| Crystal | Space group | System | measured | Method | Remark | Result |
|---|---|---|---|---|---|---|
| Ba-Mg-Bi compound Ba2MgBi2 | Cmc21 | arsenic-for-bismuth substitution (8-fold site), 1 in 12 | - | HSE06 | - | calculated widest gap in the density of states around EF 1.010 eV; calculated occupied-unoccupied gap 1.010 eV |
| Pb2STe | P-1 | neutral S vacancy, 32-atom cell, from the pure elements | - | PBEsol | doubtful | energy of formation 2.00 eV |
| copper titanium telluride Cu4TiTe4 | I-42m | - | - | GAM | - | strong-absorption onset (α = 10 μm⁻¹) 1.438 eV; reflectivity at 589 nm 43.16 %; refractive index at a wavelength of 589 nm 3.398; k at 589 nm 2.137; refractive index at a wavelength of 193 nm 1.996; k at 193 nm 1.989 |
| niobium molybdenum oxide Nb2MoO8 | P1 | tin-for-niobium substitution (site 2 of 2), 1 in 6 | - | PBEsol | - | lattice constant a 3.870 Å; b-axis lattice constant 3.896 Å; length of lattice vector c 10.39 Å; mean dopant-site bond length (CN = 6) 2.051 Å; relative variation of the volume per atom 0.350 % |
| hafnium zirconium tin sulfide Hf2Zr2SnS10 | C2/m | - | - | r²SCAN+D3(BJ) | - | lattice constant a 31.75 Å; b-axis lattice constant 3.648 Å; length of lattice vector c 5.890 Å; density ρ 4.765 g cm⁻³; mean nearest-neighbor separation 2.536 Å; cell angle beta (conventional cell) 90.58 deg |
| LaY2Ni4Zn2 | C2/m | Gd substituting for La, 1 in 4 | - | r²SCAN | - | substitutional energy 0.06 eV |
| beta-ZrSi | Cmcm | - | - | TM | - | density of states within about 0.2 eV of the Fermi energy 0.281 states/eV per atom; Fermi velocity averaged over the Fermi surface 4.768 10⁵ m/s |
| Mg-Ti-Pt-Pd compound MgTiPtPd | F-43m | neutral missing platinum atom, 32-atom cell | - | r²SCAN+rVV10+SOC | - | density of states within about 0.4 eV of the Fermi energy 0.681 states/eV per atom |
| scandium aluminum nitride ScAlN2 | P2/m | zinc-for-aluminum substitution (site 1 of 3), 1 in 8 | - | HSE06 | - | calculated widest gap in the density of states around EF 1.924 eV; calculated occupied-unoccupied gap 0.000 eV |
| niobium boride Nb3B2 | P4/mbm | (101) surface plane, 4.3 Å film | Nb3B2 (P4/mbm): work function = 3.37 eV (298 K) | r²SCAN | - | electron work function 3.70 eV |
| Cs2Ca2H2Cl3F | Fmmm | - | - | PBEsol | - | bulk modulus K 30 GPa |
| MoO2Cl2 | Pmc21 | isolated sheet, 2 layers | - | r²SCAN+rVV10 | - | energy of cleavage 0.09 J m⁻² |
| Cs2LiPO4 | Cmc21 | sodium-for-lithium substitution, 1 in 4 | - | PBEsol | - | substitutional energy 0.93 eV |
| Hg2As3Br(110) slab | C2/c | 12.1 Å film | - | HSE06 | doubtful: it includes the strain energy of another functional's geometry | surface energy γ 0.18 J m⁻² |
| lanthanum silver gold oxide La6AgAuO12 | C2/m | - | - | SCAN+rVV10 | doubtful: it includes the strain energy of another functional's geometry | heat of formation -3.05 eV per atom |
| epsilon-Fe2N-type W2C | - | molybdenum-for-tungsten substitution, 1 in 18 | - | SG4 | - | density of states within about 0.4 eV of the Fermi energy 0.555 states/eV per atom |
| titanium hafnium tantalum selenide TiHfTaSe6 | P1 | - | - | rev-vdW-DF2 | - | density of states within about 0.4 eV of the Fermi energy 0.407 states/eV per atom |
| MgHgZn2S4 | R3m | (11-20) surface, 9.8 Å film | - | HSE06 | - | ionization potential (IP) 6.34 eV |
| Ni-Co-Al compound NiCo3Al4 | Cmmm | - | - | r²SCAN | - | lattice constant a 5.664 Å; b-axis lattice constant 11.39 Å; length of lattice vector c 2.820 Å; density ρ 6.271 g cm⁻³; mean nearest-neighbor separation 2.448 Å; average distance between Co and its 8 nearest neighbours 2.449 Å |
| Mg9InGa2 | P4/mmm | Ge substituting for Ga, 1 in 8 | - | r²SCAN+D3(BJ)-ATM | - | density of states within about 0.4 eV of the Fermi energy 0.368 states/eV per atom |
| Nb4Ru5Zn | P4/mmm | - | - | r²SCAN | - | density of states within about 0.2 eV of the Fermi energy 0.949 states/eV per atom |
| nickel silver tin antimonide Ni3AgSn2Sb | Cm | - | - | PBEsol | without LO-TO splitting | maximum zone-center phonon frequency (no LO-TO splitting) 257 cm^-1 |
| Mg2SeTe | R-3m | - | - | CHGNet 0.3.0 (machine-learned potential) | - | volume 23.9 Å3/atom |
| La4IrPdTe2 | P2/m | neutral Pd-on-Te antisite (site 2 of 2), 32-atom cell, from the pure elements | - | HSE06 | doubtful: it includes the strain energy of another functional's geometry | energy of formation 2.57 eV |
| stannite-type Cu2CdSiTe4(100) slab | - | 15.2 Å film | - | PBEsol | - | surface energy γ 0.63 J m⁻² |
| VW7 | P4/mmm | - | - | r²SCAN | - | lattice constant a 4.452 Å; length of lattice vector c 6.284 Å |
| Hf-Mn-Sn compound Hf6MnSn2 | P-62m | bismuth-for-tin substitution, 1 in 6 | - | r²SCAN | - | density of states within about 0.4 eV of the Fermi energy 0.823 states/eV per atom |
| barium uranium manganese oxide Ba2UMnO6 | Fm-3m | tantalum-for-uranium substitution, 1 in 4 | - | SOGGA | - | substitutional energy 0.80 eV |
| La8Rh5Ag | I-4 | Pd substituting for Rh (site 2 of 2), 1 in 10 | - | PET-MAD-S 1.6 (machine-learned potential) | - | substitutional energy -0.15 eV |
| titanium tungsten phosphide Ti2WP2 | P4/mbm | - | - | r²SCAN-L | - | volume 14.2 Å3/atom |
| TaNb3Pt4Si4 | Pm | - | - | r²SCAN | - | density ρ 12.34 g cm⁻³; mean nearest-neighbor separation 2.482 Å; lattice constant a 6.457 Å; b-axis lattice constant 3.816 Å; length of lattice vector c 7.387 Å; cell angle beta (conventional cell) 90.03 deg |
| NbMoS3Se | Pm | sheet, 4 layers | - | r²SCAN+D3(BJ) | - | mean nearest-neighbor separation 2.441 Å; height difference Δz between the highest and lowest atoms 21.57 Å; average interlayer spacing 6.109 Å |